Calculated properties

Formula, Space group, Case, Functional, net magnetic moment μ [μB/atom]
V2TiReS8, No. 25, -, r²SCAN+D3(BJ), 0.10
Pd8Mn, No. 139, spins alternating (110) planes, HSE06 hybrid DFT, 0.00